Computed values

[HSE06] Ag2Cl4Ni (space group Cmmm): calculated least direct gap = 3.08 eV, density = 4.18 g/cm³, energy above competing phases = 25 meV/atom
[DD-r2SCANH with spin-orbit coupling] tetragonal BaO2 (space group I4/mmm): excess of the least direct gap over the band gap by DD-r2SCANH = 0.00 eV
[the RPA on formation and cohesion (on r2SCAN's orbitals)] zinc-blende BeSe (space group F-43m): formation energy by the RPA = -1.04 eV per atom, cohesive energy by the RPA = 3.82 eV per atom [experimental value: cohesive energy = 725 kJ/mol, or 3.76 eV per atom (heats of formation)]
[r2SCAN, quasi-harmonic to first order] Hf2Si (space group I4/mcm): thermal expansion along c at 300 K by r2SCAN = 10.3 10⁻⁶/K
[r2SCAN+rVV10] Ca2OP2Sr2 (space group I4/mmm): formation energy = -1.96 eV per atom
[r²SCAN] Sr2Ta2O7 (space group P21/c): shear modulus = 76 GPa, Young's modulus = 189 GPa
[r2SCAN+rVV10] chalcopyrite GaLiTe2: density = 4.67 g/cm³, energy above competing phases = -20 meV/atom, cohesive energy = 3.13 eV/atom
[r²SCAN] Al3N4Y (space group Pmn21): bulk modulus = 178 GPa
[r²SCAN] CaO6Sc4 (space group C2/m), (11-1) surface: surface energy = 0.90 J/m²
[r²SCAN] HgIn4Mg15 (space group P4/mmm), (113) surface: work function = 3.79 eV
[r²SCAN] Ge2Ir3La (space group P6/mmm), (10-11) surface: work function = 4.33 eV
[r2SCAN+D4] C18S2F10 (space group P-1), (011) surface: surface energy = 0.12 J/m²